Calculated properties

Task: estimate the HSE06 result for an interstitial H atom neighboring a Ga-site vacancy in monoclinic InGaZnO4 [P2/m, No. 10] (Ga and Zn ordered in rows, charge -1, spin 1/2, about C1 symmetry, nucleus: In with 6 O at 2.12 to 2.26 Å, 4.76 Å from the atom with the most spin) (remark: this charge is never the stable one; the isotropic part lacks core polarization).
Answer: A(¹¹⁵In) principal value (smallest in magnitude) -11.6 MHz, indium-115 hyperfine tensor eigenvalue with the second-largest absolute value -12.7 MHz and A(¹¹⁵In) principal value (largest in magnitude) -12.8 MHz

Task: estimate the HSE06-D3(BJ)//r2SCAN+rVV10 with a CCSD(T) cluster correction result for the reaction GeH4(g) → GeH3* + H* (dissociative adsorption; GeH3 goes to the Si atom and H to the Ge atom) at two bonded surface atoms (bare Si and bare Ge) on otherwise H-saturated Si(110) (surface supercell of 1.25 nm²) (remark: not checked against measurements; one fragment hasn't reached its own site; other bonds change too).
Answer: reaction energy ΔE, separated reactants → product -0.77 eV

Q: What does LAK on r2SCAN geometries give for an O atom (bonded to 3 In; 2.00 Å from the defect) at interstitial H (charge +1; as a hydroxyl; nearest metals In at 2.6 Å, Zn at 2.6 Å, In at 2.6 Å, In at 2.6 Å and In at 2.7 Å) in a-InGaZnO (In:Ga:Zn = 5:1:3) (remark: such values missed their lab check; a learned potential made the glass)?
A: The C_Q(¹⁷O) is 3.34 MHz.

Task: estimate the r2SCAN+rVV10 result for the 4-cation-layer unsupported (110) slab of polar Pmn2_1 HfO2 (indices defined for lattice constants 3.4, 5.1, 3.8 Å, nothing adsorbed) (remark: not checked against measurements).
Answer: average bond length d_avg in cation layer 1 from the surface (mean of both sides of the slab) 2.114 Å and average bond length d_avg in cation layer 2 from the surface (mean of both sides of the slab) 2.127 Å

Q: What does RPBE-D3//r2SCAN+rVV10 give for SiH3(NMe2) adsorbed on bare InP(110) (coverage 0.68 per nm², intact) (remark: the same calculation in r2SCAN+rVV10 missed its lab check)?
A: The electronic adsorption energy ΔE_ads, exothermic negative is -0.79 eV.

Q: What does ωB97M-V//ωB97X-D3(BJ) give for the WOCl3(C2H4)⁻ + Cl dissociation channel of electron attachment to an isolated WOCl4(C2H4) molecule (remark: not checked against measurements)?
A: The thermodynamic threshold energy at 0 K is -0.74 eV.

Q: What does DD-r2SCAN give for Tc replacing Ga in GaP (total spin moment of 1 μB in the +1 charge state and 0 μB in the 0 charge state) (remark: such values missed their lab check)?
A: The vertical optical emission energy, conduction band to defect, charge +1 before capture is 1.96 eV, the vertical optical ionization energy, electron to the conduction band, initial charge state 0 is 2.15 eV, the vertical PL energy, valence band hole captured by the defect at q = 0 is 0.21 eV and the Franck-Condon photoionization energy for hole release from charge +1 is 0.39 eV.

Task: estimate the r2SCAN+rVV10//rev-vdW-DF2 result for SiClN(CH3)2 adsorbed on Si-terminated tetragonal MoSi2(112) (remark: the same calculation in rev-vdW-DF2 missed its lab check).
Answer: formation energy with respect to gaseous CH4, NH3, SiH4, HCl and H2 -0.40 eV

Task: estimate the r2SCAN result for B_Si at the 30° Shockley partial in cubic Si [Fd-3m, No. 227] (Burgers vector 1/6⟨112⟩, line along ⟨110⟩, glide plane (111), core structure: glide set, with its core atoms paired along the line, one defect per 15.4 Å of line) (remark: this method missed its lab check).
Answer: binding energy to the dislocation in charge state -1 (positive = attractive) 0.25 eV

Task: estimate the LC-ωPBE-D3(BJ)/SMD//B3LYP-D4 result for the reaction of H3PO4 with Si(OH)3–OGe(OH)3 (model compound for oxidized SiGe) that cleaves the Si–O linkage in aqueous solution (3 additional explicit H₂O, etchant at 1 mol L⁻¹, associative reaction path) (remark: this method missed its lab check; the change with temperature is unreliable).
Answer: decadic logarithm of the Eyring–Polanyi rate per bond in s⁻¹ at 80 °C with etchant at 1 mol dm⁻³ 1.4 and decadic logarithm of the Eyring–Polanyi rate per bond in s⁻¹ at 160 °C with etchant at 1 mol dm⁻³ 1.1

Q: What does rev-vdW-DF2//r2SCAN+rVV10 give for HCOOH adsorbed on amorphous Al2O3 with 7.2×10¹⁴ OH/cm² (supercell area of 1.11 nm²) (remark: not checked against measurements; includes a surface proton's move; one patch of a glass that a learned potential made; the slab has a lower form)?
A: The E_ads of the molecule (negative = bound) is -1.15 eV.

Task: estimate the scalar-relativistic r2SCAN result for an isolated system of one neutral oxygen atom and one neutral selenium atom (best candidate found for the electronic ground state).
Answer: gap from the lowest to the next electron configuration found with the atoms 0.6 Å apart 0.43 eV and gap from the lowest to the next electron configuration found with the atoms 0.7 Å apart 0.71 eV

Task: estimate the rev-vdW-DF2 result for adsorbed CH3NCH2 on W(110).
Answer: ΔE_ZPE,ads 0 eV, total net Bader charge summed over the adsorbate atoms -0.91 e, work-function difference between the surface with and without the adsorbate, one adsorbate per 1.14 nm² -0.60 eV and highest unscaled harmonic adsorbate frequency ω_max 3007 cm^-1

Task: estimate the ωB97X-D3(BJ) result for gaseous InCl2⁻ (singlet, anion of: indium dichloride).
Answer: ω_harm (mode 1 of 3, numbered by increasing wavenumber) 89 cm^-1, ω_harm (mode 2 of 3, numbered by increasing wavenumber) 231 cm^-1 and ω_harm (mode 3 of 3, numbered by increasing wavenumber) 252 cm^-1

Q: What does r2SCAN ΔSCF give for an O atom (neighbours In at 2.03 Å (which has 6 O), In at 2.06 Å (4 O), In at 2.39 Å (6 O), In at 2.42 Å (6 O); 2.51 Å from the defect) at an O vacancy holding two H (charge 0; as two H on metals; the missing O was bonded to 3 In; nearest metals In at 1.9 Å, In at 2.1 Å, In at 2.1 Å, In at 3.7 Å and In at 3.7 Å) in indium gallium oxide (amorphous, 3 In per 1 Ga) (remark: not checked against measurements; a learned potential made the glass)?
A: The O 1s XPS binding energy shift vs. the mean over O atoms in the defect-free film is -0.43 eV.

Task: estimate the r2SCAN+rVV10//rev-vdW-DF2 result for Al(CH3CH(CH2)CH3)(Me-amd) adsorbed on Al/Co-terminated CoAl(110) (Me-amd: N,N'-dimethylacetamidinate) (remark: the same calculation in rev-vdW-DF2 missed its lab check; the slab's lower magnetic state isn't used).
Answer: E_form using solid Al and CH4, NH3 and H2 gases as references 4.49 eV